Simulation summary

Within r2SCAN+rVV10//rev-vdW-DF2, *CH2N → *HCN + *H over Ru(10-11) (remark: the same calculation in rev-vdW-DF2 missed its lab check) is found to have an activation barrier relative to the adsorbed reactant of 0.40 eV.
Within RPBE//rev-vdW-DF2, *MoH(CO) → *Mo(CO) + *H over Mo(110) is found to have an activation barrier relative to the adsorbed reactant of 0.43 eV.
Within rev-vdW-DF2, *CH3CH2CH2CH → *CH3CH2CH2C + *H over Rh(111) (remark: this method missed its lab check) is found to have an activation barrier relative to the adsorbed reactant of 0.03 eV.